NaLiPdZnO4 [P2/m] by DFT (PBEsol) (remark: doubtful: the cell and its end members may not have kept one structure) → mixing energy relative to Na2PdZnO4 and Li2PdZnO4 in the P2/m structure 51.83 meV/atom